Simulation summary

Zr2AgCu in P4mm, tetragonal was studied in r2SCAN, where its frequency of the lowest Γ-point optical mode (negative values denote imaginary frequencies) equals 120.9 1/cm.

Within HSE06, ScCuZnAl in F-43m, cubic is found to have a frequency of the lowest Γ-point optical mode (negative values denote imaginary frequencies) of 129.8 1/cm.

Within PBEsol, In6GaP7 in R3m, rhombohedral is found to have a frequency of the lowest Γ-point optical mode (negative values denote imaginary frequencies) of 31.04 1/cm, an isotropic average of the lattice thermal conductivity tensor at room temperature of 33.87 W m-1 K-1, a phonon thermal conductivity perpendicular to the c-axis at room temperature of 35.39 W m-1 K-1, a lattice contribution to the c-axis thermal conductivity at room temperature of 30.82 W m-1 K-1 and a directionally averaged lattice thermal conductivity at room temperature without isotope scattering of 34.17 W m-1 K-1.

Within PBEsol+D3, CsRb2As in Fm-3m, cubic is found to have a frequency of the lowest Γ-point optical mode (negative values denote imaginary frequencies) of 59.37 1/cm.